Calculated properties

* clean (110) surface of molybdenum in comparison with amorphous HfO2 bearing 6.7 OH per square nanometer, initial uptake of trimethylindium with no inhibitor, partial pressure of the precursor: 10 Pa: transition-state theory on optB88-vdW//r2SCAN+rVV10 (no better than guessing on published processes) (remark: r2SCAN+rVV10 missed its lab check on sticking probabilities; first steps on ideal surfaces, not a film's selectivity; one patch of a glass that a learned potential made; this approach missed its lab check on selectivity; uptake on Mo(110) may be too high) log10 of the relative uptake rate on Mo(110) versus HfO2 at 150 °C 0.0, log10 of the relative uptake rate on Mo(110) versus HfO2 at 250 °C 0.0, log10 of the relative uptake rate on Mo(110) versus HfO2 at 350 °C 0.2